tetragonal HfSi₂C₃ (I-4m2, No. 119) was studied in r2SCAN meta-GGA, where its theoretical Eg (direct) equals 0.622 eV.